Computed values

| Formula | Space group | System | Functional | Remark | Result |
|---|---|---|---|---|---|
| Ca2LaTaO6 | C2/m | - | vdW-DF2 | - | V/N 15.2 Å^3/atom |
| ordered BiTe1.5S0.5 | P1 | - | r²SCAN | - | V/N 36.0 Å^3/atom |
| InGa5N6 | P3m1 | - | r²SCAN+SOC | - | theoretical minimum direct energy gap 1.184 eV |
| ScLiO2 | P63/mmc | - | PBEsol | - | V/N 12.4 Å^3/atom |
| LaPtAsO6 | P312 | keeping the LaPtSbO6 lattice | HSE06 | - | theoretical minimum direct energy gap 3.825 eV |
| Li2AuInCl6 | R3 | - | MN15-L | - | theoretical minimum direct energy gap 2.832 eV |
| Pd3NiSi2 | P-4m2 | - | LDA | - | V/N 14.0 Å^3/atom |
| TmAgSe2 | P-421m | - | MGGAC | - | maximum spin magnetic moment on a single atom 1.876 μB |
| MgGa4O7 | C2/c | at 3 GPa | r²SCAN | - | longest Ga bond length in the first coordination shell 1.874 Å; ΔV/V -2.266 % |
| Ti3RuCN3 | Pmm2 | - | TM | doubtful: it includes the strain energy of another functional's geometry | E_f -1.14 eV per atom |
| ScSbO4 | Cmmm | keeping the ScBiO4 lattice | PET-OMAD-S (machine-learned potential) | - | lowest optical-branch frequency at the BZ center (negative for an imaginary mode) 144.7 cm⁻¹ |
| WTi3 | Cmmm | - | r²SCAN+SOC | - | V/N 16.6 Å^3/atom |